{"compound": "VWO4", "space_group": "P-421m", "method": "r2SCAN+U", "magnetic moment [μB/atom]": 0.00}
{"compound": "tetragonal BiSrK6", "space_group": "P4/nmm", "method": "DFT-r2SCAN", "remark": "the magnetic order is undecided", "magnetic moment [μB/atom]": 0.04}
{"compound": "BiSbB6O12", "space_group": "P2", "method": "r2SCANh", "magnetic moment [μB/atom]": 0.00}
{"compound": "hexagonal W5B4C3", "space_group": "P-6m2", "method": "DFT-r2SCAN", "magnetic moment [μB/atom]": 0.00}
{"compound": "monoclinic CuKGeS3", "space_group": "C2/c", "method": "DFT-r2SCAN", "magnetic moment [μB/atom]": 0.00}
{"compound": "high quartz (silicon(IV) oxide)", "method": "DFT-r2SCAN", "magnetic moment [μB/atom]": 0.00}
{"compound": "rhombohedral MnNiO3", "space_group": "R3c", "method": "r2SCAN+U", "magnetic moment [μB/atom]": 0.20, "observed": "MnNiO3 (R-3): saturation moment per atom 0.088 μB (298 K, room temperature, not ground state)"}
{"compound": "tetragonal W2VO6", "space_group": "P42/mnm", "method": "DFT-r2SCAN", "magnetic moment [μB/atom]": 0.00}